We ran ωB97M-V//ωB97X-D3(BJ) on gas-phase decomposition of the HfCl(OH)⁻ anion to OH⁻ and neutral HfCl (remark: not checked against measurements) and found that its dissociation energy (T = 0 K) is 4.75 eV. We ran ωB97M-V//ωB97X-D3(BJ) on the gas-phase dissociation AlH(OSiH3)⁺ → AlH + SiH3O⁺ (rearranged) (remark: not checked against measurements) and found that its dissociation energy (T = 0 K) is 3.39 eV. We ran ωB97M-V//ωB97X-D3(BJ) on loss of OH from gas-phase SiOCl(OH)⁺ to form SiOCl⁺ (remark: not checked against measurements) and found that its dissociation energy (T = 0 K) is 4.03 eV. When the gas-phase dissociation MoEtCl3⁻ → MoCl3⁻ + C2H5 is calculated with ωB97M-V//ωB97X-D3(BJ) (remark: not checked against measurements), the dissociation energy (T = 0 K) is 2.01 eV. When the gas-phase dissociation TaCl4Br⁺ → TaCl4 + Br⁺ is calculated with ωB97M-V//ωB97X-D3(BJ) (remark: not checked against measurements), the dissociation energy (T = 0 K) is 4.67 eV. We ran ωB97M-V//ωB97X-D3(BJ) on removal of one neutral chlorine atom from NH2Cl⁺ in vacuum to leave NH2⁺ (remark: not checked against measurements) and found that its dissociation energy (T = 0 K) is 4.20 eV. When the gas-phase dissociation Mg(OH)(OiPr)⁻ → Mg(OH) + OiPr⁻ is calculated with ωB97M-V//ωB97X-D3(BJ) (remark: not checked against measurements), the dissociation energy (T = 0 K) is 2.67 eV. We ran ωB97M-V//ωB97X-D3(BJ) on the gas-phase dissociation Ir(C2H4)(CO)⁺ → Ir(C2H4) + CO⁺ (remark: not checked against measurements) and found that its dissociation energy (T = 0 K) is 8.71 eV. We ran ωB97M-V//ωB97X-D3(BJ) on the gas-phase dissociation In(NEtMe)3⁺ → In(NEtMe)2 + NEtMe⁺ (rearranged) (remark: not checked against measurements) and found that its dissociation energy (T = 0 K) is 0.79 eV. We ran ωB97M-V//ωB97X-D3(BJ) on the gas-phase dissociation AgCl⁺ → Ag⁺ + Cl (remark: not checked against measurements) and found that its dissociation energy (T = 0 K) is 0.74 eV. When the reaction SeBr⁺(g) → Se⁺(g) + Br(g) is calculated with ωB97M-V//ωB97X-D3(BJ) (remark: not checked against measurements), the dissociation energy (T = 0 K) is 2.81 eV. When the gas-phase dissociation TeMe(SMe)⁺ → Te(SMe)⁺ + CH3 is calculated with ωB97M-V//ωB97X-D3(BJ) (remark: not checked against measurements; a ground state's spin is unsure), the dissociation energy (T = 0 K) is 2.69 eV.